Simulation summary

Crystal  Space group  Functional  Result
V₃Nb₃Pt₂  R32, #155  PBEsol+DMFT  largest paramagnetic-state d-shell local moment at long times 0.494 Bohr magnetons; largest instantaneous d-shell magnetic moment 1.946 Bohr magnetons; m*/m_band 1.339
Cs₂CaThSe₄  P2/m, #10  PET-MAD-S 1.6+D3(BJ) (machine-learned potential)  formation enthalpy -2.00 eV/atom